Within DFT-PBE, BeZn₂S₂Se [P3m1] is found to have a calculated band gap Eg of 1.85 eV.